DFT results

Q: What does PBE give for AlBiO4 (space group P3121)?
A: The formation enthalpy is -1.48 eV atom⁻¹.

Task: estimate the PET-OMat-S (machine-learned potential) result for zinc mercury telluride (Zn$_{2}$HgTe$_{3}$) (space group Imm2).
Answer: formation enthalpy -0.36 eV atom⁻¹

Task: estimate the LDA result for SeTe$_{2}$Zn$_{3}$ (space group Imm2).
Answer: formation enthalpy -0.32 eV atom⁻¹

Experiment gives HfO2 (phase not stated) a formation enthalpy of -271.5 kcal/mol (298 K).
Q: What does LDA give for fluorite HfO$_{2}$?
A: The formation enthalpy is -3.90 eV atom⁻¹.

Q: What does PET-MAD-S 1.6 (machine-learned potential) give for AlBiGaN (space group Pmm2)?
A: The formation enthalpy is -0.13 eV atom⁻¹.

Q: What does SevenNet-0 (machine-learned potential) give for manganese indium tin carbide (Mn$_{6}$InSnC$_{2}$) (space group P4/mmm)?
A: The formation enthalpy is -0.05 eV atom⁻¹.

Task: estimate the PBEsol result for magnesium platinum manganese oxide (MgPtMnO$_{4}$) (space group Imma) (FM ordering).
Answer: formation enthalpy -1.44 eV atom⁻¹

Q: What does r2SCAN give for PtCoSi2 (space group P4/mmm) (remark: doubtful: it includes the strain energy of another functional's geometry)?
A: The formation enthalpy is -0.16 eV atom⁻¹.

Q: What does PBE give for GePb$_{2}$S$_{2}$Se (space group P3m1)?
A: The formation enthalpy is -0.43 eV atom⁻¹.

Q: What does vdW-DF-C09 give for potassium silver fluoride (K$_{2}$AgF$_{4}$) (space group I4/mmm)?
A: The formation enthalpy is -2.38 eV atom⁻¹.

Task: estimate the PBE result for the Ti-Ta-Ni-Al compound TiTaNi$_{2}$Al$_{4}$ (space group Pmm2) (remark: doubtful: it includes the strain energy of another functional's geometry).
Answer: formation enthalpy -0.30 eV atom⁻¹

Q: What does optB88-vdW give for Al$_{2}$AsInSb$_{2}$ (space group P3m1)?
A: The formation enthalpy is -0.23 eV atom⁻¹.

Task: estimate the BLYP result for cadmium manganese selenide (CdMnSe$_{2}$) (space group R3m) (remark: not the ground state; doubtful: it includes the strain energy of another functional's geometry).
Answer: formation enthalpy -0.62 eV atom⁻¹

Task: estimate the SCAN result for indium silver oxide (In$_{3}$Ag$_{5}$O$_{4}$) (space group Pm) (remark: doubtful: it includes the strain energy of another functional's geometry).
Answer: formation enthalpy -0.48 eV atom⁻¹

Q: What does PBE give for a freestanding sheet of indium iodide (InI) (remark: doubtful: it includes the strain energy of another functional's geometry)?
A: The formation enthalpy is -0.53 eV atom⁻¹.

Task: estimate the WC result for lutetium gallium aluminum oxide (LuGa$_{2}$AlO$_{6}$) (space group Cm) (remark: doubtful: it includes the strain energy of another functional's geometry).
Answer: formation enthalpy -2.55 eV atom⁻¹